First-principles data

Q: What does HSE12s give for calcium silver germanide (CaAg6Ge2) (space group P4/mmm, No. 123) (+2% equibiaxial strain in (001), other strain components zero)?
A: The mean density of states in a window of roughly ±0.2 eV centred on E_F is 0.242 states/eV per atom, the E_strain is 7.016 meV per atom and the average in-plane normal stress (+ tensile, − compressive) is 2.648 GPa.

Task: estimate the optB88-vdW result for ruthenium diselenide (RuSe2) (space group P63/mmc, No. 194).
Answer: mean density of states in a window of roughly ±0.2 eV centred on E_F 1.055 states/eV per atom, Voigt–Reuss–Hill shear modulus 15.86 GPa, modulus of elasticity (Hill average) 42.82 GPa, energy relative to the pyrite phase 291.0 meV per atom and isotropic Poisson ratio (VRH) 0.350

Task: estimate the MN12-SX result for simple cubic barium bismuth oxide (at 16 GPa).
Answer: mean density of states in a window of roughly ±0.2 eV centred on E_F 0.111 states/eV per atom

Q: What does WC give for Y2Pt3Pd3 intermetallic (space group Pmmm, No. 47)?
A: The mean density of states in a window of roughly ±0.2 eV centred on E_F is 0.721 states/eV per atom.

Task: estimate the MS-PBEl result for CoZn intermetallic (space group P4/mmm, No. 123) (remark: doubtful: it relaxed to a cell whose proportions differ from the given one's by over 8%).
Answer: mean density of states in a window of roughly ±0.2 eV centred on E_F 0.582 states/eV per atom, Fermi velocity averaged over the Fermi surface 4.154 10⁵ m/s, electron spin polarization in an energy window around E_F -56.71 % and largest local magnetic moment (spin contribution) 1.665 Bohr magnetons

Q: What does OFR2 give for A15 Ta3Au (space group Pm-3n)?
A: The mean density of states in a window of roughly ±0.2 eV centred on E_F is 1.458 states/eV per atom.

Q: What does vdW-DF-cx give for Li7Au2 intermetallic (space group P-31m, No. 162)?
A: The mean density of states in a window of roughly ±0.2 eV centred on E_F is 0.329 states/eV per atom.

Task: estimate the SCAN+rVV10 result for zinc(II) oxide (ZnO) (space group Pm-3m, No. 221).
Answer: mean density of states in a window of roughly ±0.2 eV centred on E_F 0.055 states/eV per atom

Task: estimate the hybrid DFT (HSE06) result for LaNi4Ga2Al intermetallic (space group R-3m, No. 166).
Answer: mean density of states in a window of roughly ±0.2 eV centred on E_F 0.478 states/eV per atom

Task: estimate the MVS result for ZrTaMo4 (space group Cmmm) (+3.6% shear strain between [010] and [001]).
Answer: mean density of states in a window of roughly ±0.2 eV centred on E_F 0.523 states/eV per atom

Q: What does GAM give for PtCu5Co4 intermetallic (space group P3m1, No. 156)?
A: The mean density of states in a window of roughly ±0.2 eV centred on E_F is 0.791 states/eV per atom, the electron spin polarization in an energy window around E_F is -61.40 % and the largest local magnetic moment (spin contribution) is 1.787 Bohr magnetons.

Task: estimate the r2SCAN+D3(BJ) result for strontium silver germanide (SrAg4Ge3) (space group P4/mmm, No. 123) (fixed SrZn4Ge3 cell).
Answer: mean density of states in a window of roughly ±0.2 eV centred on E_F 0.335 states/eV per atom